## HfTiF₆ [Fm3̄m, No. 225], oxygen substitutional on fluorine, 16.7% O-doped
LDA results
density of states within about 0.4 eV of the Fermi level: 0.397 states/eV per atom
spin polarisation near the Fermi level: 76.88 %
net spin moment of the cell: 1 μB
largest spin moment on one atom: 0.830 μB

## BaAgBiTe₃ [P2₁/m, No. 11]
DD-RSH-CAM results
theoretical widest gap near the Fermi level: 1.367 eV
theoretical gap between filled and empty levels: 1.367 eV

## SnHg₃S₄ [I4̄2m, No. 121]
PET-OMat-S (machine-learned potential) results
remark: doubtful: the cell is unstable against strain in DFT
elastic constant C11: 52.20 GPa
elastic constant C12: 41.81 GPa
elastic constant C13: 41.30 GPa
elastic constant C33: 52.00 GPa
elastic constant C44: -7.80 GPa

## ZrTaAlC [P6₃mc, No. 186]
r²SCAN+SOC results
density of states within about 0.2 eV of the Fermi level: 0.311 states/eV per atom